First-principles data

| Formula | Case | Method | Substitution energy [eV] |
|---|---|---|---|
| rock salt CZr | boron incorporated on the carbon sublattice, 1 out of 16 | GGA-PBEsol | 1.05 |